Relaxed structures from a DFT study of Al on Si's site next to a vacancy of O in HfSiO4 (I41/amd)

They can include metastable forms and reference structures, such as a clean host or a free molecule. Learned potentials proposed many of the starting structures, and made any amorphous part.

A periodic cell (AlHf30O119Si29, charge +1), relaxed in HSE06:
179
Lattice="9.8859 3.2953 8.9375 3.2953 -9.8859 -8.9375 -3.2953 9.8859 -8.9375" pbc="T T T"
O -0.002 1.214 -15.98
Si -0.002 0.012 -14.892
O 1.221 -3.261 -14.471
O 1.211 0.015 -13.817
Hf 3.283 0.002 -13.391
Si -0.004 3.309 -13.422
O 3.294 -2.08 -12.985
O 3.339 2.077 -12.986
O -0.009 2.101 -12.34
O 0.001 4.516 -12.336
Si 3.294 -3.295 -11.912
Hf -0.001 0.036 -11.914
Si 3.326 3.298 -11.923
O 2.082 0.012 -11.499
O 4.509 -0.017 -11.469
O -2.079 6.6 -11.492
O 4.561 3.347 -10.864
O 2.075 -3.294 -10.838
O 4.505 -3.301 -10.837
O 2.115 3.279 -10.838
Si 3.29 -6.586 -10.434
Si 3.287 -0.002 -10.412
Hf 0.01 3.312 -10.439
Hf 6.591 3.145 -10.342
O 6.591 -1.258 -9.984
O 0.015 1.235 -10.027
O 0.01 5.389 -10.015
O 6.591 1.146 -9.925
O 3.301 -7.805 -9.366
O 3.284 -5.376 -9.355
O 3.29 5.369 -9.356
O 3.273 -1.215 -9.338
O 3.311 1.216 -9.344
Hf 3.306 -9.874 -8.929
Hf 3.293 -3.295 -8.931
Si 6.59 -0.081 -8.875
Si 0.007 0.029 -8.945
Hf 3.287 3.289 -8.935
Si 0.009 6.597 -8.933
O 1.186 -3.286 -8.526
O 5.375 -3.304 -8.522
O 1.218 3.314 -8.526
O 5.384 3.27 -8.51
O 7.8 3.271 -8.508
O 5.368 -6.596 -7.878
O 1.211 0.018 -7.866
O -1.201 6.601 -7.855
O 1.228 6.596 -7.863
O 5.371 -0.054 -7.823
O 7.811 -0.048 -7.824
Hf 3.298 -6.59 -7.459
Si 6.592 -3.3 -7.453
Si 0.001 3.314 -7.453
Hf 3.304 6.575 -7.46
Hf 3.279 -0.006 -7.429
Si 6.591 3.276 -7.421
O 3.276 -4.509 -7.04
O 3.284 -2.089 -7.033
O 3.298 2.084 -7.033
O 9.89 2.091 -7.026
O 3.305 4.51 -7.034
O 6.579 -4.505 -6.374
O 6.61 -2.096 -6.364
O 0.007 2.107 -6.375
O 6.592 2.064 -6.356
O -0.008 4.522 -6.37
O 6.585 4.495 -6.362
O 0.021 8.678 -6.37
Hf 6.616 -6.583 -5.979
Si 3.284 -3.301 -5.959
Si 3.304 3.293 -5.957
Hf 0.01 6.601 -5.953
Hf 6.598 6.58 -5.985
Hf 6.585 -0.016 -5.938
O 4.5 -6.589 -5.555
O 2.098 6.611 -5.553
O 4.511 6.614 -5.572
O 8.664 6.599 -5.563
O 2.077 -0.01 -5.545
O 4.505 -0.008 -5.526
O 8.675 0.031 -5.525
O 2.075 -3.302 -4.88
O 4.499 -3.292 -4.885
O 2.089 3.3 -4.885
O 4.514 3.285 -4.878
O 8.671 3.309 -4.877
O 8.697 -3.337 -4.839
O 2.087 9.839 -4.817
Hf 6.573 -3.318 -4.481
Si 3.28 -0.008 -4.467
Si 9.893 0.073 -4.472
Hf 0.018 3.293 -4.474
Si 3.31 6.583 -4.474
Hf 6.591 3.289 -4.449
O 6.604 -1.23 -4.057
O -0.005 5.381 -4.056
O 6.586 5.373 -4.055
O 6.597 7.799 -4.067
O 6.569 -5.371 -4.048
O 0.018 1.226 -4.047
O 6.588 1.203 -4.049
O 3.28 -1.216 -3.385
O 9.891 -1.144 -3.383
O 3.279 1.202 -3.389
O 9.891 1.253 -3.375
O 3.315 5.362 -3.413
O 3.304 7.777 -3.377
Hf 3.296 -3.293 -2.976
Hf 9.888 -3.105 -2.991
Si 6.59 -0.015 -2.992
Hf 3.293 3.282 -2.984
Si 6.595 6.591 -2.986
Hf 3.295 9.837 -2.896
O 5.383 -3.298 -2.574
O 7.817 -3.299 -2.573
O 11.955 -3.28 -2.568
O 1.204 3.303 -2.576
O 5.377 3.255 -2.545
O 7.801 3.268 -2.544
O 5.38 9.871 -2.53
O 1.176 -0.017 -1.895
O 5.379 -0.022 -1.911
O 7.803 -0.013 -1.91
O 5.385 6.597 -1.905
O 7.808 6.603 -1.908
Si 6.596 -3.316 -1.504
Hf 3.27 -0.001 -1.499
Hf 9.895 0.056 -1.46
Si 6.588 3.264 -1.466
Hf 3.297 6.555 -1.495
Si 6.6 9.895 -1.472
O 9.887 -4.541 -1.25
O 3.308 -2.073 -1.067
O 9.875 -2.084 -1.082
O 3.272 2.07 -1.089
O 9.897 2.106 -1.076
O 3.278 4.493 -1.098
O 6.599 -2.097 -0.431
O 6.591 2.062 -0.352
O 6.588 4.514 -0.432
O 6.61 8.687 -0.39
O 6.578 11.112 -0.402
Si 9.885 -3.371 -0.073
Hf 6.583 -0.041 -0.078
Si 3.279 3.284 -0.017
Hf 6.596 6.615 -0.016
O 2.099 -0.002 0.414
O 4.539 0.034 0.426
O 8.639 0.046 0.423
O 4.511 6.581 0.409
O 8.678 6.608 0.404
O 8.673 -3.366 1.012
O 11.09 -3.369 1.018
O 4.506 3.301 1.027
O 8.666 3.322 1.035
Si 3.314 0.007 1.493
Si 9.862 0.006 1.496
Hf 6.584 3.414 1.477
Hf 6.601 9.897 1.504
O 6.598 -1.141 1.858
O 6.595 5.434 1.864
O 6.597 7.828 1.949
O 6.592 1.404 2.357
O 9.863 -1.229 2.542
O 3.31 1.211 2.574
O 9.863 1.206 2.581
Si 6.592 -0.064 3.043
Hf 9.847 3.315 2.964
Si 6.594 6.591 2.991
O 5.315 3.41 3.338
O 7.857 3.413 3.345
Al 6.585 2.492 4.024
O 7.801 -0.052 4.121
O 7.784 6.556 4.099
Hf 9.897 -0.003 4.486
O 9.84 2.079 4.894
O 6.59 2.061 5.673
Si 9.851 3.303 5.953
O 8.618 3.351 7.013

A periodic cell (AlHf30O119Si29, net moment 1 μB), relaxed in HSE06:
179
Lattice="9.8859 3.2953 8.9375 3.2953 -9.8859 -8.9375 -3.2953 9.8859 -8.9375" pbc="T T T"
O 0.002 1.21 -15.974
Si 0.003 0 -14.894
O 1.217 -3.287 -14.476
O 1.215 0.002 -13.818
Hf 3.3 0.008 -13.403
Si -0.001 3.301 -13.416
O 3.299 -2.081 -12.991
O 3.312 2.083 -12.986
O -0.004 2.089 -12.338
O 0 4.51 -12.334
Si 3.294 -3.295 -11.917
Hf 0.004 0.011 -11.92
Si 3.308 3.299 -11.917
O 2.088 0.006 -11.503
O 4.513 -0.001 -11.492
O -2.086 6.591 -11.497
O 2.079 -3.297 -10.843
O 4.506 -3.297 -10.842
O 2.094 3.289 -10.84
O 4.526 3.338 -10.84
Si 3.292 -6.592 -10.43
Si 3.297 0.002 -10.422
Hf 0.001 3.299 -10.435
Hf 6.59 3.207 -10.346
O 6.589 -1.233 -10.007
O 0.014 1.219 -10.027
O 0.002 5.379 -10.014
O 6.59 1.176 -9.939
O 3.301 -7.805 -9.356
O 3.288 -5.378 -9.356
O 3.286 5.379 -9.352
O 3.291 -1.212 -9.348
O 3.311 1.218 -9.349
Si 0.009 0.007 -8.95
Hf 3.297 -3.295 -8.938
Si 6.589 -0.056 -8.899
Hf 3.287 3.299 -8.933
Si 0.001 6.59 -8.936
O 1.21 -3.299 -8.528
O 5.375 -3.294 -8.523
O 1.213 3.304 -8.526
O 5.377 3.283 -8.497
O 7.804 3.281 -8.496
O 5.369 -6.591 -7.877
O 1.218 0.006 -7.873
O -1.212 6.592 -7.86
O 1.214 6.589 -7.861
O 5.374 -0.043 -7.833
O 7.805 -0.04 -7.833
Hf 3.299 -6.592 -7.451
Si -0.001 3.301 -7.451
Hf 3.297 6.593 -7.451
Si 6.589 -3.299 -7.449
Hf 3.287 -0.003 -7.436
Si 6.591 3.28 -7.419
O 3.285 -4.509 -7.037
O 3.289 -2.087 -7.033
O 3.294 2.082 -7.032
O 9.89 2.08 -7.029
O 3.295 4.508 -7.034
O 6.577 -4.508 -6.374
O 6.601 -2.095 -6.36
O 0.01 2.092 -6.375
O 6.591 2.066 -6.355
O -0.011 4.51 -6.37
O 6.591 4.497 -6.356
O 0.007 8.672 -6.37
Hf 6.614 -6.592 -5.982
Si 3.287 -3.299 -5.958
Si 3.298 3.296 -5.958
Hf 0.006 6.594 -5.956
Hf 6.591 6.583 -5.968
Hf 6.587 -0.014 -5.937
O 4.504 -6.588 -5.552
O 4.511 6.594 -5.556
O 8.668 6.595 -5.553
O 2.08 -0.003 -5.546
O 4.507 -0.006 -5.531
O 8.674 0.006 -5.532
O 2.086 6.592 -5.546
O 2.077 -3.3 -4.88
O 4.5 -3.295 -4.882
O 8.684 -3.339 -4.857
O 2.085 3.3 -4.883
O 4.51 3.292 -4.881
O 8.675 3.295 -4.881
O 2.087 9.913 -4.87
Hf 6.577 -3.308 -4.471
Si 3.285 -0.003 -4.467
Si 9.89 0.022 -4.469
Hf 0.009 3.29 -4.473
Hf 6.592 3.292 -4.453
Si 3.301 6.601 -4.472
O 6.592 -5.373 -4.05
O -0.005 1.218 -4.052
O -0.008 5.377 -4.055
O 6.591 5.38 -4.056
O 6.587 7.805 -4.06
O 6.598 -1.221 -4.047
O 6.591 1.206 -4.042
O 3.286 -1.214 -3.388
O 9.89 -1.199 -3.392
O 3.287 1.211 -3.393
O 9.889 1.22 -3.386
O 3.302 5.383 -3.402
O 3.3 7.813 -3.398
Hf 3.29 -3.295 -2.977
Hf 9.884 -3.216 -2.978
Si 6.591 -0.007 -2.97
Hf 3.295 3.296 -2.984
Si 6.591 6.595 -2.982
Hf 3.295 9.916 -2.958
O 5.379 -3.292 -2.566
O 7.808 -3.3 -2.563
O 11.959 -3.301 -2.566
O 1.205 3.299 -2.574
O 5.379 3.294 -2.563
O 7.805 3.296 -2.563
O 5.375 9.882 -2.552
O 1.197 -0.009 -1.9
O 5.376 -0.008 -1.9
O 7.809 -0.008 -1.9
O 5.38 6.594 -1.904
O 7.805 6.597 -1.907
Si 6.59 -3.294 -1.488
Hf 3.29 -0.002 -1.493
Hf 9.887 0.018 -1.475
Si 6.592 3.295 -1.483
Hf 3.297 6.586 -1.5
Si 6.589 9.885 -1.481
O 9.886 -4.533 -1.17
O 3.294 -2.084 -1.074
O 9.886 -2.097 -1.083
O 3.277 2.079 -1.092
O 9.901 2.088 -1.086
O 3.28 4.506 -1.093
O 6.594 -2.082 -0.411
O 6.592 2.075 -0.42
O 6.591 4.514 -0.42
O 6.594 8.675 -0.401
O 6.576 11.102 -0.409
Si 9.887 -3.342 -0.035
Hf 0.007 0.004 0.004
Hf 6.587 0.008 0.007
Si 3.283 3.292 -0.017
Hf 6.591 6.586 -0.001
O 2.081 -0.006 0.413
O 4.505 -0.001 0.412
O 8.676 0.001 0.41
O 4.506 6.589 0.413
O 8.675 6.595 0.408
O 8.676 -3.342 1.045
O 11.096 -3.342 1.046
O 4.502 3.29 1.036
O 8.676 3.296 1.039
Si 3.295 -0.003 1.49
Si 9.886 -0.006 1.49
Hf 6.588 3.302 1.513
Hf 6.593 9.884 1.498
O 6.595 -1.211 1.916
O 6.59 1.209 1.9
O 6.59 5.395 1.884
O 6.594 7.809 1.932
O 9.879 -1.226 2.555
O 3.287 1.208 2.564
O 9.892 1.203 2.566
Si 6.592 0.01 2.987
Hf 9.857 3.296 2.958
Si 6.59 6.577 2.983
O 5.332 3.34 3.318
O 7.846 3.339 3.319
O 7.8 0.027 4.068
O 7.79 6.549 4.08
Hf 9.881 0.005 4.473
Al 6.588 3.34 4.487
O 9.867 2.081 4.89
O 6.59 2.123 5.697
Si 9.871 3.299 5.958
O 8.652 3.337 7.034

A periodic cell (AlHf30O119Si29, charge -1), relaxed in HSE06:
179
Lattice="9.8859 3.2953 8.9375 3.2953 -9.8859 -8.9375 -3.2953 9.8859 -8.9375" pbc="T T T"
O 0.005 1.211 -15.968
Si 0.003 -0.002 -14.893
O 1.214 -3.297 -14.481
O 1.214 -0.004 -13.817
Hf 3.302 0.01 -13.403
Si 0.008 3.295 -13.412
O 3.295 -2.082 -12.993
O 3.302 2.082 -12.987
O -0.001 2.081 -12.336
O 0.002 4.507 -12.332
Si 3.295 -3.296 -11.92
Si 3.298 3.298 -11.918
O 2.083 0.001 -11.501
O 4.505 0.002 -11.496
O -2.081 6.59 -11.499
O 2.083 -3.299 -10.844
O 4.506 -3.296 -10.843
O 2.08 3.292 -10.845
O 4.496 3.314 -10.825
Si 3.296 -6.593 -10.428
Si 3.294 0.001 -10.423
Hf 0.002 3.292 -10.432
Hf 6.591 3.26 -10.432
O 6.587 -1.22 -10.003
O 0.007 1.208 -10.025
O 6.588 1.199 -9.961
O 0.002 5.379 -10.015
O 3.307 -7.803 -9.35
O 3.29 -5.378 -9.356
O 3.292 -1.215 -9.35
O 3.296 1.213 -9.346
O 3.285 5.382 -9.348
Si 0.003 -0.009 -8.951
Hf 3.295 -3.296 -8.94
Si 6.585 -0.026 -8.914
Hf 3.3 3.298 -8.938
Si 0.001 6.591 -8.938
O 1.213 -3.305 -8.529
O 5.373 -3.291 -8.526
O 1.215 3.3 -8.529
O 5.371 3.3 -8.503
O 7.812 3.297 -8.503
O 5.375 -6.585 -7.877
O 1.214 -0.004 -7.876
O -1.211 6.592 -7.862
O 1.214 6.593 -7.862
O 5.371 -0.021 -7.841
O 7.801 -0.019 -7.843
Si 6.587 -3.292 -7.452
Si 0.004 3.3 -7.452
Hf 3.31 -6.593 -7.444
Hf 3.28 0 -7.436
Si 6.591 3.29 -7.441
Hf 3.298 6.597 -7.448
O 3.291 -4.508 -7.036
O 3.29 -2.086 -7.034
O 3.294 2.086 -7.03
O 9.89 2.08 -7.029
O 3.292 4.514 -7.031
O 6.576 -4.5 -6.376
O 6.592 -2.084 -6.369
O 0.015 2.092 -6.376
O 6.59 2.077 -6.364
O -0.001 4.513 -6.376
O 6.592 4.501 -6.36
O 0.002 8.672 -6.373
Hf 6.647 -6.587 -5.973
Si 3.29 -3.297 -5.958
Si 3.297 3.3 -5.958
Hf 0.002 6.593 -5.957
Hf 6.595 6.585 -5.963
Hf 6.587 -0.005 -5.948
O 4.51 -6.589 -5.55
O 2.078 0 -5.548
O 4.505 -0.001 -5.535
O 8.673 -0.002 -5.538
O 2.085 6.598 -5.546
O 4.511 6.598 -5.55
O 8.673 6.592 -5.546
O 2.079 -3.3 -4.881
O 4.503 -3.293 -4.881
O 8.673 -3.309 -4.881
O 2.085 3.303 -4.881
O 4.51 3.297 -4.881
O 8.675 3.291 -4.881
O 2.081 9.902 -4.877
Hf 6.588 -3.304 -4.471
Si 3.283 0.001 -4.47
Si 9.888 -0.014 -4.466
Hf 0.002 3.288 -4.471
Hf 6.592 3.294 -4.459
Si 3.299 6.611 -4.468
O 6.59 -1.217 -4.052
O 0 5.377 -4.057
O 6.592 5.38 -4.054
O 6.592 7.805 -4.058
O 6.583 -5.371 -4.049
O 0.007 1.218 -4.05
O 6.589 1.209 -4.048
O 3.289 -1.212 -3.392
O 9.889 -1.23 -3.396
O 3.291 1.215 -3.394
O 9.887 1.202 -3.394
O 3.3 5.387 -3.402
O 3.297 7.819 -3.393
Hf 9.886 -3.354 -2.98
Hf 3.293 -3.295 -2.979
Si 6.589 -0.005 -2.975
Hf 3.297 3.303 -2.981
Hf 9.886 3.289 -2.98
Si 6.593 6.595 -2.981
Hf 3.295 9.967 -2.968
O 5.376 -3.288 -2.564
O 7.803 -3.309 -2.565
O 11.968 -3.312 -2.566
O 1.212 3.302 -2.568
O 5.38 3.297 -2.562
O 7.802 3.294 -2.562
O 5.381 9.886 -2.559
O 1.215 -0.006 -1.906
O 5.375 -0.005 -1.904
O 7.804 -0.008 -1.905
O 5.381 6.595 -1.906
O 7.807 6.595 -1.908
Si 6.59 -3.293 -1.488
Hf 3.292 0.003 -1.492
Hf 9.885 -0.021 -1.497
Si 6.591 3.295 -1.475
Hf 3.297 6.606 -1.503
Si 6.591 9.885 -1.485
O 9.888 -4.529 -1.116
O 3.295 -2.083 -1.076
O 9.889 -2.105 -1.079
O 3.285 2.085 -1.089
O 9.895 2.072 -1.089
O 3.288 4.514 -1.091
O 6.595 -2.08 -0.412
O 6.59 2.072 -0.42
O 6.593 4.518 -0.417
O 6.593 8.674 -0.409
O 6.588 11.098 -0.409
Hf 13.178 -6.589 0
Si 9.891 -3.324 -0.015
Hf 6.59 0.014 0.006
Si 3.291 3.301 -0.014
Hf 6.59 6.582 0.001
O 2.082 -0.002 0.413
O 4.505 -0.002 0.412
O 8.676 -0.011 0.408
O 4.505 6.597 0.411
O 8.678 6.595 0.409
O 4.509 3.294 1.043
O 8.672 3.287 1.043
O 8.678 -3.324 1.063
O 11.102 -3.324 1.065
Si 3.294 0 1.489
Si 9.886 -0.008 1.486
Hf 6.59 9.886 1.494
Hf 6.59 3.304 1.568
O 6.592 -1.21 1.915
O 6.591 1.206 1.898
O 6.591 5.409 1.883
O 6.593 7.817 1.917
O 9.884 -1.223 2.558
O 3.292 1.209 2.564
O 9.887 1.202 2.562
Si 6.591 0.012 2.988
Hf 9.828 3.297 2.964
Si 6.591 6.595 2.981
O 5.347 3.36 3.34
O 7.834 3.361 3.34
O 7.805 0.016 4.06
O 7.805 6.577 4.056
Hf 9.878 0.007 4.469
Al 6.59 3.556 4.598
O 9.879 2.08 4.887
O 6.591 2.113 5.641
Si 9.883 3.296 5.956
O 8.685 3.312 7.049

A periodic cell (AlHf30O119Si29, charge +1), relaxed in DD-r2SCAN (26.9% exact exchange):
179
Lattice="9.8282 3.2761 8.9057 3.2761 -9.8282 -8.9057 -3.2761 9.8282 -8.9057" pbc="T T T"
O -0.003 1.208 -15.921
Si -0.003 0.011 -14.84
O 1.215 -3.243 -14.417
O 1.205 0.013 -13.774
Si -0.005 3.288 -13.375
Hf 3.263 0 -13.344
O 3.273 -2.068 -12.936
O 3.319 2.062 -12.937
O -0.011 2.085 -12.301
O 0.001 4.49 -12.298
Si 3.274 -3.278 -11.871
Hf -0.003 0.033 -11.872
Si 3.304 3.278 -11.882
O 2.068 0.011 -11.455
O 4.483 -0.019 -11.427
O -2.067 6.56 -11.449
O 2.061 -3.277 -10.805
O 4.479 -3.284 -10.804
O 2.099 3.258 -10.805
O 4.533 3.329 -10.831
Si 3.271 -6.549 -10.398
Si 3.267 -0.003 -10.376
Hf 0.009 3.291 -10.403
Hf 6.552 3.128 -10.308
O 0.013 1.228 -9.988
O 0.009 5.355 -9.976
O 6.551 -1.254 -9.947
O 6.552 1.139 -9.889
O 3.282 -7.762 -9.338
O 3.264 -5.345 -9.328
O 3.253 -1.21 -9.311
O 3.293 1.21 -9.316
O 3.269 5.335 -9.328
Hf 3.273 -3.277 -8.901
Si 0.005 0.026 -8.914
Hf 3.268 3.27 -8.905
Si 0.008 6.558 -8.903
Si 6.551 -0.081 -8.846
O 1.18 -3.269 -8.493
O 5.341 -3.285 -8.489
O 1.211 3.294 -8.493
O 5.35 3.251 -8.477
O 7.756 3.252 -8.476
O 5.334 -6.559 -7.854
O 5.337 -0.055 -7.801
O 1.205 0.016 -7.843
O 7.766 -0.049 -7.802
O -1.197 6.562 -7.832
O 1.221 6.557 -7.84
Hf 3.277 -6.553 -7.434
Si 6.553 -3.282 -7.428
Hf 3.26 -0.007 -7.405
Si 0 3.293 -7.428
Si 6.552 3.256 -7.397
Hf 3.283 6.537 -7.435
O 3.256 -4.486 -7.012
O 3.263 -2.077 -7.006
O 3.278 2.069 -7.006
O 9.831 2.076 -6.998
O 3.285 4.485 -7.006
O 6.539 -4.481 -6.357
O 0.008 2.091 -6.358
O -0.01 4.496 -6.353
O 0.02 8.625 -6.353
O 6.571 -2.084 -6.347
O 6.553 2.049 -6.34
O 6.546 4.469 -6.345
Hf 6.573 -6.545 -5.958
Hf 6.558 6.54 -5.964
Si 3.264 -3.282 -5.939
Hf 6.546 -0.017 -5.918
Si 3.284 3.273 -5.938
Hf 0.009 6.561 -5.933
O 4.474 -6.552 -5.533
O 2.063 -0.011 -5.523
O 4.48 -0.009 -5.504
O 8.622 0.03 -5.503
O 2.083 6.571 -5.53
O 4.486 6.575 -5.549
O 8.611 6.559 -5.541
O 2.061 -3.285 -4.868
O 4.473 -3.273 -4.873
O 2.075 3.28 -4.874
O 4.489 3.264 -4.866
O 8.617 3.288 -4.865
O 8.644 -3.321 -4.828
O 2.073 9.779 -4.807
Hf 6.534 -3.299 -4.467
Si 3.261 -0.009 -4.453
Si 9.834 0.07 -4.458
Hf 0.017 3.272 -4.46
Si 3.29 6.544 -4.46
Hf 6.551 3.268 -4.435
O 6.524 -5.34 -4.032
O 6.565 -1.225 -4.039
O 0.023 1.22 -4.031
O 6.549 1.196 -4.032
O -0.006 5.347 -4.039
O 6.546 5.338 -4.038
O 6.558 7.754 -4.05
O 3.26 -1.212 -3.378
O 9.832 -1.143 -3.377
O 3.259 1.196 -3.382
O 9.832 1.245 -3.368
O 3.295 5.327 -3.406
O 3.283 7.732 -3.37
Hf 3.276 -3.275 -2.967
Hf 9.829 -3.095 -2.984
Si 6.551 -0.016 -2.982
Hf 3.273 3.262 -2.975
Si 6.556 6.552 -2.977
Hf 3.275 9.777 -2.888
O 5.349 -3.279 -2.562
O 7.772 -3.283 -2.561
O 11.883 -3.264 -2.557
O 1.198 3.284 -2.564
O 5.343 3.235 -2.534
O 7.756 3.247 -2.533
O 5.346 9.811 -2.519
O 1.171 -0.019 -1.894
O 5.345 -0.022 -1.909
O 7.758 -0.014 -1.908
O 5.351 6.558 -1.903
O 7.763 6.563 -1.907
Si 6.556 -3.298 -1.501
Hf 3.25 -0.002 -1.495
Hf 9.836 0.052 -1.457
Si 6.549 3.244 -1.462
Hf 3.277 6.516 -1.491
Si 6.561 9.836 -1.468
O 9.828 -4.519 -1.242
O 3.289 -2.061 -1.061
O 9.816 -2.073 -1.077
O 3.252 2.055 -1.082
O 9.839 2.09 -1.069
O 3.259 4.467 -1.091
O 6.561 -2.085 -0.435
O 6.552 2.049 -0.356
O 6.549 4.488 -0.436
O 6.57 8.634 -0.394
O 6.537 11.048 -0.407
Si 9.827 -3.352 -0.074
Hf 6.543 -0.041 -0.076
Hf 0.01 0.011 0.007
Si 3.26 3.264 -0.018
Hf 6.557 6.575 -0.018
O 2.084 -0.003 0.415
O 4.513 0.034 0.429
O 8.586 0.044 0.425
O 4.485 6.541 0.41
O 8.625 6.568 0.405
O 11.026 -3.351 1.008
O 8.62 -3.347 1.004
O 4.481 3.279 1.02
O 8.612 3.3 1.028
Si 3.293 0.006 1.487
Si 9.805 0.005 1.489
Hf 6.545 3.392 1.47
Hf 6.561 9.838 1.497
O 6.558 -1.139 1.853
O 6.556 5.4 1.857
O 6.557 7.783 1.945
O 6.552 1.395 2.346
O 9.805 -1.224 2.528
O 3.29 1.205 2.56
O 9.805 1.2 2.567
Si 6.553 -0.066 3.029
Hf 9.793 3.294 2.952
Si 6.554 6.55 2.978
O 5.282 3.394 3.33
O 7.812 3.397 3.337
Al 6.546 2.483 4.011
O 7.756 -0.053 4.099
O 7.74 6.515 4.078
Hf 9.838 -0.005 4.468
O 9.782 2.064 4.879
O 6.551 2.048 5.648
Si 9.795 3.283 5.93
O 8.567 3.333 6.982

A periodic cell (AlHf30O119Si29, net moment 1 μB), relaxed in DD-r2SCAN (26.9% exact exchange):
179
Lattice="9.8282 3.2761 8.9057 3.2761 -9.8282 -8.9057 -3.2761 9.8282 -8.9057" pbc="T T T"
O 0.001 1.205 -15.913
Si 0.002 0.002 -14.841
O 1.211 -3.267 -14.421
O 1.209 0.003 -13.773
Hf 3.281 0.009 -13.355
Si -0.001 3.282 -13.368
O 3.28 -2.066 -12.941
O 3.291 2.07 -12.936
O -0.004 2.076 -12.299
O 0 4.486 -12.294
Si 3.275 -3.275 -11.876
Hf 0.004 0.011 -11.878
Si 3.287 3.28 -11.874
O 2.074 0.007 -11.458
O -2.072 6.553 -11.452
O 4.488 0 -11.448
O 2.065 -3.277 -10.809
O 4.481 -3.277 -10.808
O 2.079 3.27 -10.805
O 4.5 3.321 -10.806
Si 3.273 -6.552 -10.394
Si 3.278 0.003 -10.385
Hf 0.001 3.281 -10.398
Hf 6.551 3.19 -10.31
O 6.551 -1.227 -9.968
O 0.013 1.214 -9.988
O 0.002 5.347 -9.975
O 6.551 1.171 -9.9
O 3.282 -7.759 -9.327
O 3.268 -5.344 -9.328
O 3.271 -1.206 -9.32
O 3.292 1.213 -9.32
O 3.266 5.347 -9.323
Hf 3.277 -3.275 -8.907
Si 6.55 -0.055 -8.868
Si 0.008 0.008 -8.919
Hf 3.268 3.282 -8.902
Si 0 6.553 -8.905
O 1.205 -3.28 -8.494
O 5.342 -3.274 -8.489
O 1.207 3.285 -8.492
O 5.344 3.266 -8.463
O 7.76 3.263 -8.463
O 5.336 -6.552 -7.854
O 1.213 0.007 -7.85
O 5.341 -0.042 -7.809
O 7.761 -0.039 -7.81
O -1.206 6.555 -7.836
O 1.208 6.551 -7.837
Hf 3.279 -6.552 -7.425
Si 6.55 -3.279 -7.423
Hf 3.268 -0.002 -7.411
Si -0.001 3.282 -7.425
Si 6.552 3.262 -7.394
Hf 3.278 6.556 -7.425
O 3.266 -4.484 -7.009
O 3.269 -2.072 -7.005
O 3.275 2.07 -7.003
O 9.832 2.068 -7
O 3.276 4.485 -7.006
O 6.538 -4.482 -6.356
O 0.011 2.079 -6.357
O -0.012 4.487 -6.352
O 0.007 8.621 -6.352
O 6.563 -2.08 -6.342
O 6.552 2.053 -6.337
O 6.552 4.473 -6.338
Hf 6.574 -6.553 -5.96
Si 3.267 -3.279 -5.938
Hf 6.549 -0.013 -5.917
Si 3.279 3.278 -5.937
Hf 6.553 6.546 -5.947
Hf 0.005 6.556 -5.935
O 4.479 -6.549 -5.528
O 2.066 -0.002 -5.523
O 4.482 -0.005 -5.508
O 8.622 0.007 -5.509
O 2.072 6.554 -5.523
O 4.486 6.557 -5.533
O 8.616 6.557 -5.53
O 2.063 -3.28 -4.867
O 4.475 -3.275 -4.869
O 2.072 3.283 -4.87
O 4.486 3.274 -4.868
O 8.622 3.276 -4.869
O 2.073 9.858 -4.857
O 8.632 -3.319 -4.845
Hf 6.538 -3.287 -4.456
Si 3.266 -0.001 -4.452
Si 9.832 0.02 -4.453
Hf 0.01 3.272 -4.458
Si 3.282 6.564 -4.457
Hf 6.554 3.274 -4.437
O 6.55 -5.339 -4.032
O 6.56 -1.215 -4.029
O -0.001 1.213 -4.034
O 6.552 1.202 -4.025
O -0.008 5.344 -4.037
O 6.552 5.348 -4.038
O 6.549 7.762 -4.042
O 3.267 -1.207 -3.381
O 9.832 -1.196 -3.385
O 3.268 1.207 -3.385
O 9.831 1.214 -3.378
O 3.283 5.351 -3.394
O 3.28 7.771 -3.391
Hf 3.271 -3.274 -2.967
Hf 9.826 -3.203 -2.97
Si 6.553 -0.006 -2.96
Hf 3.276 3.278 -2.973
Si 6.553 6.557 -2.972
Hf 3.276 9.86 -2.95
O 5.345 -3.271 -2.554
O 7.764 -3.281 -2.551
O 11.888 -3.282 -2.554
O 1.2 3.281 -2.561
O 5.345 3.276 -2.551
O 7.761 3.278 -2.55
O 5.341 9.825 -2.54
O 1.193 -0.009 -1.897
O 5.343 -0.007 -1.898
O 7.764 -0.008 -1.898
O 5.347 6.557 -1.902
O 7.761 6.56 -1.905
Si 6.551 -3.274 -1.484
Hf 3.271 0 -1.488
Hf 9.829 0.016 -1.471
Si 6.553 3.276 -1.478
Hf 3.277 6.549 -1.495
Si 6.55 9.828 -1.476
O 9.828 -4.508 -1.16
O 3.275 -2.069 -1.067
O 9.828 -2.084 -1.077
O 3.257 2.066 -1.084
O 9.843 2.074 -1.078
O 3.261 4.482 -1.085
O 6.556 -2.067 -0.414
O 6.553 2.062 -0.423
O 6.552 4.49 -0.423
O 6.556 8.624 -0.404
O 6.537 11.04 -0.412
Si 9.829 -3.321 -0.036
Hf 0.007 0.005 0.003
Hf 6.549 0.009 0.006
Si 3.265 3.274 -0.017
Hf 6.552 6.549 -0.002
O 2.068 -0.005 0.416
O 4.48 0 0.414
O 8.624 0.001 0.412
O 4.481 6.552 0.415
O 8.623 6.558 0.41
O 8.624 -3.322 1.037
O 11.033 -3.322 1.038
O 4.478 3.272 1.028
O 8.623 3.277 1.031
Si 3.276 -0.002 1.484
Si 9.828 -0.005 1.484
Hf 6.55 3.284 1.508
Hf 6.554 9.828 1.491
O 6.556 -1.205 1.913
O 6.552 1.205 1.896
O 6.551 5.364 1.879
O 6.555 7.767 1.928
O 9.821 -1.219 2.541
O 3.268 1.203 2.551
O 9.834 1.199 2.552
Hf 9.801 3.278 2.947
Si 6.553 0.012 2.976
Si 6.551 6.541 2.97
O 5.299 3.323 3.311
O 7.801 3.323 3.313
O 7.756 0.029 4.049
O 7.746 6.511 4.06
Hf 9.823 0.006 4.456
Al 6.55 3.329 4.472
O 9.811 2.069 4.877
O 6.551 2.115 5.672
Si 9.815 3.28 5.937
O 8.601 3.32 7.005
